Simulation summary

Li2C2 (lithium carbide) in Immm, orthorhombic (ion: Li, by: vacancy, directions: 1) was studied in r2SCAN (on a learned potential's structures, which DFT didn't relax again where its forces were small, with any size correction from that potential's own relaxations) (remark: here with no correction for the supercell's size), where its Li vacancy migration barrier along the lowest-energy path equals 0.45 eV.
FeLi2O3 in P21/c, monoclinic (ion: Li, by: vacancy, directions: 1) was studied in r2SCAN+U (on a learned potential's structures, which DFT didn't relax again where its forces were small, with any size correction from that potential's own relaxations), where its Li vacancy migration barrier along the lowest-energy path equals 0.73 eV.